DFT results

crystal; space group; system; functional; remark; m_h* (harmonic average over directions) [m0]
SnO2; I41/amd; on the lattice of TiO2; DFT-PBEsol; doubtful; 2.661
Hf2TiS6; P-3m1; -; PBE+D3(BJ); doubtful: the gap is so narrow that the bands may be inverted; 0.579
rhombohedral YInN2; R-3m, rhombohedral; -; WC; -; 0.597
rhombohedral Y6ScInN8; R-3m, rhombohedral; -; LAK; -; 0.742
Na2PbO2; C2/c; on the lattice of Ag2PbO2; DFT-PBE; doubtful; 1.723
tetragonal Sb2S2Te; I4_1md, tetragonal; -; r²SCAN+D3(BJ); doubtful; 0.707
rhombohedral Cd2ScAl3O8; R-3m, rhombohedral; -; DFT-PBEsol; -; 1.169
orthorhombic Ti3N2O3; Cmc2_1, orthorhombic; +1.6% biaxial strain in the (001) plane; AM05; -; 1.436
MgPbO2; P4mm; -; rev-vdW-DF2; -; 1.354
orthorhombic Sc2InGaN4; Pmm2, orthorhombic; -; SCAN; doubtful; 0.616
trigonal ScAlBN3; P3m1, trigonal; -; DFT-PBEsol; doubtful; 1.470
trigonal SnSiC2; P3m1, trigonal; -; DFT-r2SCAN; -; 0.472